{"formula": "methylated amorphous SiO2 (a model of SiOCH), with 2.8 Si-CH3 and 1.4 OH per nm², carrying the product of O-H* + Mo(MeCp)(CO)2(NO) → O-Mo(CO)2(NO)* + MeCpH", "case": "reaction Mo(CO)2(NO)* + H2 → MoH(CO)2(NO)* + H* (with that H on an atom that held the fragment), surface cell area 1.45 nm², p = 10 Pa", "xc": "transition-state theory on HSE06-D3(BJ)//r2SCAN+rVV10", "remark": "not checked against measurements; one patch of a glass that a learned potential made; the slab may have a lower form; with estimated vibrations", "base-10 logarithm of the unimolecular rate constant from the adsorbed state in s⁻¹ at 250 °C": 4.1}
{"formula": "clean W(110) surface", "case": "reaction HfI4 → HfI3* + I* at a full inhibitor layer of ethanol (bound by EtOH → C2H5O* + ½ H2; 6.7 per nm²), less one molecule per cell,, surface cell area 1.48 nm², p = 10 Pa", "xc": "transition-state theory on optB88-vdW//r2SCAN+rVV10", "remark": "not checked against measurements; from a constrained structure, not a true saddle; the inhibitors move aside, over an unknown barrier; the reference layer relaxed to a lower form; the top may be a constrained point on the way into the layer; with estimated vibrations", "base-10 logarithm of the unimolecular rate constant from the adsorbed state in s⁻¹ at 250 °C": 5.0, "decadic logarithm of the reverse reaction rate constant, k in s⁻¹, at 250 °C": 12.0, "log10 of the forward rate per site in s⁻¹ at 250 °C, ignoring the reverse reaction": -3.7}
{"formula": "amorphous HfO2 with 6.7 OH per nm²", "case": "reaction [C6H4FN]H* + Hf(NMe2)4 → [C6H4FN]Hf(NMe2)3* + HNMe2 (Hf(NMe2)4 = tetrakis(dimethylamido)hafnium) at a full inhibitor layer of FC6H4NH2 (bound by FC6H4NH2 + OH* → C6H5NF* + H2O; 3.3 per nm²), less one molecule per cell,, 1.19 nm² cell, gas at 10 Pa", "xc": "transition-state theory on rev-vdW-DF2//r2SCAN+rVV10", "remark": "not checked against measurements; one patch of a glass that a learned potential made; with estimated vibrations", "base-10 logarithm of the unimolecular rate constant from the adsorbed state in s⁻¹ at 250 °C": 1.2}
{"formula": "amorphous Al2O3 with 7.2 OH/nm²", "case": "reaction WOCl4 → WOCl3* + Cl* at a full inhibitor layer of aniline (bound by aniline + OH* → C6H6N* + H2O; 4.5 per nm²), surface cell area 1.11 nm², p = 10 Pa", "xc": "transition-state theory on HSE06-D3(BJ)//r2SCAN+rVV10", "remark": "not checked against measurements; from a constrained structure, not a true saddle; its electronic state is in doubt; one patch of a glass that a learned potential made; the slab has a lower form; with estimated vibrations", "base-10 logarithm of the unimolecular rate constant from the adsorbed state in s⁻¹ at 400 °C": -19.5}
{"formula": "clean Cu(111) surface", "case": "reaction [C5HF6O2]* + Ru(tmm)(CO)3 → [C5HF6O2]Ru(tmm)(CO)2* + CO (Ru(tmm)(CO)3 = tricarbonyl(trimethylenemethane)ruthenium) at a full inhibitor layer of hexafluoroacetylacetone (enol) (bound by Hhfac → C5HO2F6* + ½ H2; 2.7 per nm²), surface cell area 1.48 nm², p = 10 Pa", "xc": "transition-state theory on rev-vdW-DF2//r2SCAN+rVV10", "remark": "not checked against measurements; an unconfirmed saddle; with estimated vibrations", "base-10 logarithm of the unimolecular rate constant from the adsorbed state in s⁻¹ at 250 °C": -9.3, "log10 of the reactive sticking probability at 250 °C": -24.9}
{"formula": "clean Ru(0001) surface", "case": "reaction [C6H5O]* + Ru(tmm)(CO)3 → [C6H5O]Ru(tmm)(CO)2* + CO (Ru(tmm)(CO)3 = tricarbonyl(trimethylenemethane)ruthenium) at a full inhibitor layer of phenol (bound by phenol → C6H5O* + ½ H2; 2.5 per nm²), surface cell area 1.57 nm², p = 10 Pa", "xc": "transition-state theory on rev-vdW-DF2//r2SCAN+rVV10", "remark": "not checked against measurements; with estimated vibrations", "base-10 logarithm of the unimolecular rate constant from the adsorbed state in s⁻¹ at 250 °C": -4.2}
{"formula": "Cu native-oxide surrogate, Cu2O(100) with 5.6 bridging OH per square nanometer", "case": "reaction O-H* + Ru(EtCp)(dmpd) → O-Ru(dmpd)* + EtCpH (Ru(EtCp)(dmpd) = (2,4-dimethylpentadienyl)(ethylcyclopentadienyl)ruthenium), surface cell area 1.43 nm², p = 10 Pa", "xc": "transition-state theory on rev-vdW-DF2//r2SCAN+rVV10", "remark": "this method missed its lab check on sticking probabilities; a higher saddle may lie on the way; crowded by its periodic images", "base-10 logarithm of the unimolecular rate constant from the adsorbed state in s⁻¹ at 250 °C": -4.6}
{"formula": "bare Mo(110)", "case": "reaction Si(OH)(OtBu)3 → Si(OH)(OtBu)2* + OtBu* (Si(OH)(OtBu)3 = tris(tert-butoxy)(hydroxy)silane) at a full inhibitor layer of butanethiol (bound by BuSH → C4H9S* + ½ H2; 5.9 per nm²), less one molecule per cell,, 1.54 nm² cell, gas at 10 Pa", "xc": "transition-state theory on rev-vdW-DF2//r2SCAN+rVV10", "remark": "not checked against measurements; a structure isn't fully relaxed; a surface atom is drawn up, over an unknown barrier; from a constrained structure, not a true saddle; the inhibitors move aside, over an unknown barrier; with estimated vibrations", "base-10 logarithm of the unimolecular rate constant from the adsorbed state in s⁻¹ at 250 °C": -70.2}
{"formula": "native oxide of Co metal (wurtzite CoO(0001) model, 5.7 bridging OH groups per nm²)", "case": "reaction Ru(tmm)(CO)3 → Ru(tmm)(CO)2* + CO (Ru(tmm)(CO)3 = tricarbonyl(trimethylenemethane)ruthenium) at a full inhibitor layer of ethanol (bound by EtOH + OH* → C2H5O* + H2O; 5.7 per nm²), less one molecule per cell,, surface cell area 1.40 nm², p = 10 Pa", "xc": "transition-state theory on HSE06-D3(BJ)//r2SCAN+rVV10", "remark": "not checked against measurements; from a constrained structure, not a true saddle; with estimated vibrations", "base-10 logarithm of the unimolecular rate constant from the adsorbed state in s⁻¹ at 250 °C": -12.7}
{"formula": "clean Co(0001) surface", "case": "reaction Hf(MeCp)2Me2 → Hf(MeCp)Me2* + MeCp* (Hf(MeCp)2Me2 = dimethylbis(methylcyclopentadienyl)hafnium), surface cell area 1.47 nm², p = 10 Pa", "xc": "transition-state theory on optB88-vdW//r2SCAN+rVV10", "remark": "r2SCAN+rVV10 missed its lab check on sticking probabilities; from a constrained structure, not a true saddle; with estimated vibrations", "base-10 logarithm of the unimolecular rate constant from the adsorbed state in s⁻¹ at 250 °C": 4.0}
{"formula": "Si(100)-2×1:H, with a single H on every dimer atom", "case": "reaction Si-H* + Hf(MeCp)2Me(OMe) → Si-OMe* + HfH(MeCp)2Me (Hf(MeCp)2Me(OMe) = methoxo(methyl)bis(methylcyclopentadienyl)hafnium), surface cell area 1.18 nm², p = 10 Pa", "xc": "transition-state theory on HSE06-D3(BJ)//r2SCAN+rVV10", "remark": "r2SCAN+rVV10 missed its lab check on sticking probabilities; a higher saddle may lie on the way; an unconfirmed saddle; from a constrained structure, not a true saddle", "base-10 logarithm of the unimolecular rate constant from the adsorbed state in s⁻¹ at 250 °C": -2.8}
{"formula": "amorphous TiO2 with 4.1 OH per nm², carrying the product of O-H* + MoO2(acac)2 → O-MoO2(acac)* + Hacac", "case": "reaction MoO2(acac)* + H2 → MoHO(OH)(acac)*, 1.46 nm² cell, gas at 10 Pa", "xc": "transition-state theory on optB88-vdW//r2SCAN+rVV10", "remark": "not checked against measurements; one patch of a glass that a learned potential made; the precursor's own reaction is doubtful; with estimated vibrations", "base-10 logarithm of the unimolecular rate constant from the adsorbed state in s⁻¹ at 250 °C": -6.6}